## CuNpF6 (space group #2)
r2SCAN meta-GGA results
mean electron mass: 6.90 m_e

## Cu2TiGa (space group #225)
r2SCAN meta-GGA results
electrons per atom (filled shells, Ga 4p): 3.0
band centre from the Fermi level (filled shells, Ga 4p): -3.84 eV